## Pd(111) on InGaN₂(010) [wurtzite (10-10)], lattice match 3
r2SCAN+rVV10 results
smallest cross-interface atomic separation: 2.10 Å
interface dipole potential step ΔV: 0.528 eV

## TiNb₂C₂(0001) surface in R3̄m
PET-MAD, on structures that it relaxed and DFT didn't results
remark: on (0001), with the saddle 0.46 eV below the gas
H₂O dissociation barrier starting from the gas-phase molecule, with energies and relaxed structures from a machine-learned interatomic potential: 0.00 eV

## RbCl(110) on InSb(110), lattice match 2
r2SCAN+rVV10 results
W_sep: 0.449 J m-2
smallest cross-interface atomic separation: 2.78 Å
interface dipole potential step ΔV: -1.54 eV

## AlN(112̄0) on cubic ZnS(110)
r2SCAN+rVV10 results
W_sep: 1.04 J m-2
smallest cross-interface atomic separation: 1.96 Å
interface dipole potential step ΔV: -0.594 eV

## cubic GaN(100) on MgTa₂O₆(100), lattice match 2
r2SCAN+rVV10 results
W_sep: 3.22 J m-2
smallest cross-interface atomic separation: 1.86 Å
interface dipole potential step ΔV: 0.848 eV

## Pt(111) on Y₂C(0001)
r2SCAN+rVV10 results
W_sep: 4.74 J m-2
smallest cross-interface atomic separation: 2.75 Å
contact potential: 1.89 eV

## CuPt-ordered GaAs₀.₅P₀.₅
DFT-HSE06 results
calculated VBM–CBM gap: 1.92 eV
measured: GaAs0.5P0.5 (alloy, F-43m): band gap = 2.05 eV

## GaS(0001) on InSe(0001) [P6̄m2]
r2SCAN+rVV10 results
W_sep: 0.208 J m-2
smallest cross-interface atomic separation: 3.61 Å
interface dipole potential step ΔV: -0.0494 eV

## Ta(110) on rhombohedral Al₂O₃(011̄2), lattice match 4
r2SCAN+rVV10 results
remark: this method failed a lab check: work of separation
W_sep: 2.21 J m-2

## ferroelectric orthorhombic HfO₂(210) on ScAl₃N₄(010) [wurtzite (11-20)]
r2SCAN+rVV10 results
W_sep: 2.05 J m-2
smallest cross-interface atomic separation: 1.81 Å
interface dipole potential step ΔV: 0.145 eV

## SiS₂(100)/RhF₃(011̄2) junction
r2SCAN+rVV10 with HSE06 band edges results
valence-band offset (SiS₂ minus RhF₃): 1.02 eV
conduction-band offset (SiS₂ minus RhF₃): 1.69 eV

## BaZrO₃(100) on AuBr(001)
r2SCAN+rVV10 results
W_sep: 0.376 J m-2
smallest cross-interface atomic separation: 2.85 Å
interface dipole potential step ΔV: -1.06 eV

## junction between β-Ga1.5Al0.5O3 and β-Ga1.25Al0.75O3 on β-Ga1.25Al0.75O3(010)
a dielectric-dependent hybrid+SOC results
conduction-band offset (β-Ga1.25Al0.75O3 minus β-Ga1.5Al0.5O3): 0.298 eV
calculated band gap Eg of β-Ga1.5Al0.5O3: 5.62 eV
calculated band gap Eg of β-Ga1.25Al0.75O3: 5.97 eV

## PtSe₂/SnSe₂ van der Waals heterostructure
r2SCAN+rVV10 with HSE06 band edges results
remark: this method failed a lab check: barrier for holes
valence-band offset (SnSe₂ minus PtSe₂): -0.678 eV

## ThTe(100) contact on MoSe₂(0001)
r2SCAN+rVV10 with HSE06 band edges results
remark: this method failed a lab check: a barrier's change between two metals on one substrate
ΦBn: 0.677 eV
ΦBp: 0.725 eV

## Hf₃Te₂(001) contact on AlNbO₄(001)
r2SCAN+rVV10 with HSE06 band edges results
remark: this method failed a lab check: a barrier's change between two metals on one substrate
ΦBn: 0.901 eV
ΦBp: 4.21 eV